{"formula": "amorphous Ga2O3", "case": "Ga atom (neighbours O at 1.78, 1.88, 1.91 and 1.94 Å; nearest metal Ga at 2.79 Å; 1.91 Å from the defect) at an O vacancy (charge +1; the missing O was bonded to 3 Ga; nearest metals Ga at 1.8 Å, Ga at 1.8 Å, Ga at 1.9 Å, Ga at 3.4 Å and Ga at 3.5 Å)", "xc": "LAK on r2SCAN geometries", "remark": "not checked against measurements; a learned potential made the glass; the isotropic part lacks core polarization; this form is never the stable one in HSE06", "⁶⁹Ga isotropic hyperfine coupling constant [MHz]": 1.0, "⁶⁹Ga principal HFCC (smallest in magnitude) [MHz]": -7.3, "principal ⁶⁹Ga hyperfine coupling constant of intermediate magnitude [MHz]": -10.1, "largest-magnitude principal component of the gallium-69 hyperfine interaction [MHz]": 20.2}